## MoP (P-6m2), free-standing 0.8 nm thick (0001) film, 5 atomic layers, both faces P-terminated
PBEsol on rescaled r2SCAN geometries results
electronic density of states at the Fermi energy, N(EF): 1.09 states/(eV atom)

## 4H-SiC (P63mc), N_i–N_i pair, 4H polytype, charge -2, Cs symmetry, local vibrational mode: the highest of 6 found about its light atoms
HSE06 at r2SCAN's lattice results
remark: further local modes may be missing
harmonic vibrational frequency: 1271 cm^-1

## Si(100)-(2×1), with one H on each dimer atom, C atom (in C9H24HfN3; bonded to 3 H and C; one of 3 alike) of the adsorbed product of the step Si-H* + Hf(NEtMe)4 → Si-Hf(NEtMe)3* + HNEtMe, coverage 0.85 per nm²
r2SCAN ΔSCF on r2SCAN+rVV10 geometries results
remark: its lab check passed, but had no case like this; the product may have lower forms
C 1s XPS binding energy referred to the vacuum level of the surface before adsorption and calibrated to a single measured peak: 290.09 eV

## amorphous In-Ga-Zn-O (In:Ga:Zn = 3:1:2), O atom (bonded to 4 In; 3.40 Å from the defect) at an O vacancy (charge 0; the missing O was bonded to 3 In; nearest metals In at 1.8 Å, In at 1.8 Å, In at 2.1 Å, Ga at 3.6 Å and Zn at 3.7 Å)
r2SCAN results
remark: such values missed their lab check; a learned potential made the glass
¹⁷O QCC (C_Q): 3.39 MHz
electric field gradient asymmetry parameter: 0.49

## electron-induced heterolytic cleavage GeOCl2 → GeCl2⁺ + O⁻ in the gas phase
PBE0-D3(BJ)//ωB97X-D3(BJ) results
remark: not checked against measurements
thermochemical threshold Eth(0 K): 11.85 eV

## melt-quenched amorphous InGaZnO4 (quench rate 270 K/ps), O atom (bonded to 2 In, 1 Ga and 1 Zn; to 1 In, 1 Ga and 1 Zn without the defect; 2.89 Å from the defect) at an O vacancy holding one H (charge +1; as H on metal; the missing O was bonded to 2 In and 2 Ga; nearest metals Ga at 1.9 Å, In at 2.2 Å, Ga at 2.6 Å, In at 2.8 Å and In at 3.5 Å)
LAK on r2SCAN geometries results
remark: such values missed their lab check; a learned potential made the glass
¹⁷O QCC (C_Q): -3.36 MHz

## hydrogen-passivated (2×1) reconstruction of the silicon (001) surface, outside the reaction site, reaction SiH4(g) → SiH3* + H* (dissociative adsorption; SiH3 goes to the Ge atom and H to the Si atom) at the two atoms of one dimer (bare Si and bare Ge), 2.36 nm² simulation cell
transition-state theory on ωB97M-V//r2SCAN+rVV10 results
remark: r2SCAN+rVV10 missed its lab check on barriers
log10 of the gas-surface reaction rate in s⁻¹ per free site at a reactant gas pressure of 1 Torr and 400 °C: 2.4
log10 of the gas-surface reaction rate in s⁻¹ per free site at a reactant gas pressure of 1 Torr and 600 °C: 2.6
log10 of the gas-surface reaction rate in s⁻¹ per free site at a reactant gas pressure of 1 Torr and 800 °C: 2.8
log10 of the gas-surface reaction rate in s⁻¹ per free site at a reactant gas pressure of 1 Torr and 1000 °C: 2.9
log10[k(400 °C)/s⁻¹], starting from the adsorbed state: 9.0
log10[k(600 °C)/s⁻¹], starting from the adsorbed state: 9.7

## gas-phase reaction WCl5 + Si(OCH3)(OSiH3)3 → W(OSi(OSiH3)3)Cl4 + CH3Cl, second reactant: a molecular model of a methoxy group; surface modeled: silica
ωB97M-V//ωB97X-D3(BJ) results
remark: not checked against measurements; strong spin-orbit coupling is left out
molar reaction enthalpy ΔrH at T = 298 K: -80.4 kJ/mol
reaction free energy ΔG at 100 °C and 1 bar: -64.5 kJ/mol
reaction free energy ΔG at 200 °C and 1 bar: -60.8 kJ/mol
reaction free energy ΔG at 300 °C and 1 bar: -57.3 kJ/mol
reaction free energy ΔG at 400 °C and 1 bar: -53.9 kJ/mol

## cubic BAs (F-43m), Si_B center, q = +1, defect density 1×10²⁰ cm⁻³, without phonon-carrier scattering
HSE06 (partly with r2SCAN force constants) + T-matrix and Boltzmann transport results
remark: the same calculation in r2SCAN missed its lab check on dopants that give free carriers
κL (300 K, defect mass perturbation only): 920 W m⁻¹ K⁻¹
lattice thermal conductivity at 300 K with defect scattering from force-constant changes only: 340 W m⁻¹ K⁻¹

## RuCl + Cl channel of gas-phase RuCl2 dissociation
B2GP-PLYP-D3(BJ)//ωB97X-D3(BJ) results
remark: not checked against measurements
bond dissociation energy (BDE) at 0 K: 3.91 eV

## OH-terminated amorphous Ta2O5 (4.7 OH nm⁻²), reaction O-H* + Hf(OtBu)4 → O-Hf(OtBu)3* + tBuOH (Hf(OtBu)4 = tetrakis(tert-butoxo)hafnium), 1.27 nm² periodic slab model
HSE06-D3(BJ)//r2SCAN+rVV10 results
remark: r2SCAN+rVV10 missed its lab check on barriers; a higher saddle may lie on the way; a lower path may exist; crowded by its periodic images; one patch of a glass that a learned potential made; the slab has a lower form
activation energy Ea referenced to the adsorbed state: 0.20 eV
ΔETS (vs. separated reactants): -2.30 eV

## Ga2O3 (C2/m), beta gallium oxide type, a longest, b shortest, beta = 104 deg, stretched along [001] with all other strains free to relax
RPBE results
remark: not checked against measurements; the functionals may not fail in the same way; the crystal gives way abruptly
nominal tensile strain at the stress maximum: 11.6 %

## bare GaN(10-10), surface Ga atom (bonded to 4 N; 0.8 Å below the surface's top heavy atom; one of 6 alike)
r2SCAN on r2SCAN+rVV10 geometries results
atoms-in-molecules (AIM) charge on Ga in the ground state: 1.63 e
final-state Bader charge of Ga, including the core-hole charge: 1.96 e

## *BH2N(C(CH3)(NCH3))(CH3) → *Me-amd + *BH2 over Ni(111), Me-amd: N,N'-dimethylacetamidinate
optB88-vdW//rev-vdW-DF2 results
remark: not checked against measurements
energy of reaction with all species adsorbed separately: 0.60 eV

## β-Si3N4(0001) with 6.0 NH2 and 6.0 NH per nm², etch step (*N)2(*NH)SnF + H2O(g) → (*N)2SnF(OH)···*NH2 (H2O adding across the Sn-N back bond (to *NH); Sn in place of the reacting Si atom), 1.50 nm² cell
HSE06-D3(BJ)//r2SCAN+rVV10 results
theoretical gap between the highest occupied and lowest unoccupied levels of the thin slab before reaction, including surface states: 4.31 eV
highest occupied orbital energy of the initial slab on the absolute vacuum scale: -5.14 eV
vacuum-aligned LUMO level of the starting slab: -0.82 eV
theoretical energy gap Eg of the thin slab with its surface states at the transition state: 4.34 eV
theoretical thin-slab energy gap with the products still on the surface, taking surface states into account: 4.34 eV

## intermediate of the gas-phase ligand exchange Rh(cod)Cp + AlCl3 → Rh(cod)Cl + AlCpCl2, singlet, with both the old and the new bonds; cod: 1,5-cyclooctadiene
r2SCAN-D4//ωB97X-D3(BJ) results
remark: not checked against measurements
298 K enthalpy referenced to the isolated reactants: -46.5 kJ/mol

## lanthanum-doped wurtzite Al0.83Sc0.17N (16.7% of cation sites), no applied stress, one quasirandom Al32Sc8La8N48 supercell, lowest-energy route found for polarity inversion of 48 f.u., path unconstrained
LDA results
remark: not checked against measurements; the path passes a structure below both polar states
ΔEsw (switching barrier): 17.9 meV per formula unit

## unsupported 8-cation-layer (011) slab cleaved from ferroelectric o-HfO2 (Pca21), polarization along c, fluorine substituted for oxygen 2:1 on both surfaces, 3 O replaced per surface per 37 Å² cell
one-shot HSE06 on r2SCAN+rVV10 orbitals and geometries results
remark: this method missed its lab check; the k-mesh can miss a band edge
IE from the bulk valence band edge (P⁺ face): 9.15 eV
ionisation energy from the bulk band edge (polarisation's negative face): 10.30 eV

## freestanding anatase-phase (I41/amd) TiO2 nanosheet with (112) faces and 6 cation layers, zero adsorbate coverage
r2SCAN+rVV10 results
remark: this method missed its lab check
bulk-referenced out-of-plane strain between cation planes 1 and 2 (labeled from the surface, two-face average): -2.1 %
bulk-referenced out-of-plane strain between cation planes 2 and 3 (labeled from the surface, two-face average): -0.4 %
bulk-referenced out-of-plane strain between cation planes 3 and 4 (labeled from the surface, two-face average): -0.6 %

## product complex of the gas-phase reaction Si(CH3)2(N(CH3)2)2 + HOSiH2OSiH2OH → Si(CH3)2(N(CH3)2)(OSiH2OSiH2OH) + HN(CH3)2, singlet; path: proton relay through the neighboring OH; second reactant: a molecular model of a pair of neighbouring silanols; surface modeled: silica
ωB97X-D3(BJ) results
entropy difference ΔS vs. free reactants (298 K, 1 bar): -196.6 J/(mol K)
net Hirshfeld charge on the first reactant moiety: 0.26 e

## an isolated pair of neutral W and Hg atoms, lowest electronic state found, head-on collision, by centre-of-mass energy
scalar-relativistic CCSD(T) results
remark: not checked against measurements
apsis of the collision at 300 eV: 1.019 angstrom

## the reaction HF* → F* + H* on Rh(111) precovered with 13.9 F per nm², 1.01 nm² cell
rev-vdW-DF2 results
remark: this method missed its lab check on clean surfaces' barriers; an adsorbed atom has sunk below the surface; the products may have a lower form, or attract; the top lies below the separated reactants or products
reverse activation barrier from the separately adsorbed products: -0.07 eV

## polar Pca2₁ phase of ZrO2 with 6.25 cat.% Sr and compensating vacancies on 3.12% of O sites, the Sr filling adjacent cation planes perpendicular to b in turn, Zr30Sr2O62 supercell, cell shape and volume relaxed to zero stress
HSE06 results
⟨ε^S⟩, static relative permittivity: 25.8
clamped static relative permittivity along a (long axis): 23.8
static dielectric constant along b at fixed strain: 26.0
static dielectric constant along the polar c axis at fixed strain: 27.7

## rutile TiO2 with 4 interstitial H and 1 Ti vacancy in 16 formula units, lowest arrangement found, stress-free, space group C2/m, the ideal rutile cell's axes a ≤ b
r2SCAN+rVV10 results
remark: not checked against measurements
cell length a: 4.614 angstrom
b-axis length: 4.614 angstrom
c: 2.943 angstrom
volume per formula unit: 31.33 Å³
maximum deviation of the cell angles from 90°: 0.5 °

## short-circuited Ti/wz-AlN/Ti heterostructure with all layers (0001)-oriented, 8 cation planes thick, hcp Ti strained to fit the film, single domain
LDA on r2SCAN+rVV10 geometries results
remark: the same calculation in r2SCAN+rVV10 missed its lab check; the electrode is strained by up to 5.9%; an interface reacted; includes any change in the interface's bonding
n-type SBH difference between polarization states (away from minus toward the electrode): -0.97 eV

## dried amorphous SiO2, with strained, exposed Si and 1.4 free OH per nm², surface O atom (bonded to Si, and to C of the adsorbate; 0.1 Å above the adsorbate-free surface's top heavy atom) beside reacted CO2 (inserted into a surface Si-O bond), coverage 0.69 per nm²
r2SCAN ΔSCF on r2SCAN+rVV10 geometries results
remark: its lab check passed, but had no case like this; one small patch, and a learned potential made the glass; the surface is metastable, as it has a lower form; other products may be lower
O 1s XPS binding energy referred to the vacuum level of the surface before adsorption and calibrated to a single measured peak: 538.97 eV
O 1s BE shift from the substrate signal: 0.80 eV
O 1s CLS in the initial-state approximation, relative to the substrate peak: 0.56 eV
final-state contribution to the O 1s core-level shift relative to the substrate peak: 0.24 eV

## Mo2SbS2 (P21/m), at the r2SCAN equilibrium geometry, lattice constants ordered b < a < c
HSE06 results
mean Fermi velocity vF: 4.89 ×10⁵ m/s

## Sc–O bond cleavage in Sc(OH)2(H2O)-OSc(OH)2(H2O) (a cluster model of Sc2O3) by HCl in aqueous solution, 3 additional explicit water molecules, 1 M preassociated etchant, incoming ligand binds to the metal first
ωB97M-V/SMD//B3LYP-D4 results
remark: this method missed its lab check; the change with temperature is unreliable; the metal has fewer neighbors than in many solids, so may react far more easily than its film; the metal may hold too few waters; ωB97M-V's barriers on metals are below measured ones; forms with a further bridge, which can be much lower, were left out
Gibbs free energy barrier at 80 °C (largest rise from the reactants or any preceding minimum): 72.6 kJ/mol
base-10 logarithm of the per-bond Eyring rate in s⁻¹ at 80 °C and a pre-associated etchant concentration of 1 mol L⁻¹: 2.1

## polar orthorhombic (Pca21) Hf0.5Zr0.5O2 with Mg on 3.12% of the cation sites and compensating vacancies on 1.56% of the O sites, (111) film at +2% biaxial strain, one quasi-random Zr16Hf15MgO63 cell, uniform polarization reversal with oxygen crossing the cation planes, through Pbcm
PBEsol results
remark: not checked against measurements
ΔEsw (switching barrier): 153.7 meV per formula unit
reaction energy of polarization switching, E_final − E_initial, without dopant rearrangement: -1.9 meV per formula unit
c-axis spontaneous polarization, half the polarization change on switching: 69.5 μC cm⁻²

## aqueous species Sr(C2H3O2)(H2O)8⁺, capped square antiprismatic, singlet, ligand bound by 1 carboxyl O; ligand, in any protonation state: acetate
ωB97M-V/SMD//B3LYP-D4 with no outer waters results
Sr charge in Knizia's intrinsic atomic orbital scheme: 1.78 e
intrinsic atomic orbital charge on the acetate ligand: -0.79 e
average IAO charge per water ligand: 0.00 e
most positive IAO partial charge among the hydrogen atoms: 0.422 e

## Si2N2O/Si(001) interface with a nearby oxygen vacancy, 2-coordinated site (all Si) in amorphous Si2N2O, 2.8 Å away from interface 2
HSE06 results
remark: one site in one model; shallow levels aren't counted
ground-state charge state in the p-type limit (EF at the Si VBM): 2 e
most stable charge state for a Fermi level at the Si conduction-band edge: 0.00 e

## clean Ru(0001), reaction [C4H9S]* + HfI4 → I* + [C4H9S]HfI3 at a full inhibitor layer of butanethiol (bound by BuSH → C4H9S* + ½ H2; 5.7 per nm²), surface cell area 1.57 nm², p = 10 Pa
transition-state theory on optB88-vdW//r2SCAN+rVV10 results
remark: not checked against measurements; a higher saddle may lie on the way; an inhibitor lifts off the surface, over an unknown barrier; from a constrained structure, not a true saddle; includes a rearrangement of the surface; the separated products may be too high; the top may be a constrained point on the way into the layer; with estimated vibrations
log10 of net reaction events per site per second at 150 °C, disregarding competing reactions: -27.9
log10 of net reaction events per site per second at 250 °C, disregarding competing reactions: -22.9
log10 of net reaction events per site per second at 350 °C, disregarding competing reactions: -19.5